Computed values

Formula  Case  Theory  Remark  WF [eV]
GeBi₂S₄  nanosheet, at the lattice parameters of GeBi₂Se₄  DFT-LDA  doubtful  6.33
NbMoS₃Se  nanosheet  DFT-LDA  doubtful  6.20
WSe₂  nanosheet  DFT (PBEsol)  -  4.90
MoReS₄  nanosheet, uniaxial ΔL/L0 = +1% along the in-plane direction orthogonal to a shortest lattice vector  MS2  -  4.65